DFT results

Within r2SCAN+rVV10, the etch step (*O)3Si(SH) + HF(g) + H2O(g) → (*O)3SiF + H2O(g) + H2S(g) (HF replacing SH, with H2O as the proton's relay) on OH-terminated SiO$_2$(101) (α-cristobalite, single silanols, 4.9 OH nm⁻²) (1.63 nm² surface cell) (remark: this method missed its lab check on barriers) is found to have an activation energy from the adsorbed state of 1.09 eV, a barrier height relative to the separated reactants of -0.19 eV and a reverse barrier height measured from the adsorbed product state of 1.54 eV.
The reaction SiH2* → SiH* + H* (decomposition of an adsorbed fragment; the group's H moves to a surface Si atom that is two bonds from its site) bridging the two atoms of one dimer (Si and Si) on otherwise clean Si(001)-2×1 under −1.5% in-plane strain (2.29 nm² surface cell) was studied in r2SCAN+rVV10 (remark: this method missed its lab check on barriers; the path was followed in a higher electronic state), where its activation energy equals 1.08 eV and its reverse activation energy equals 0.99 eV.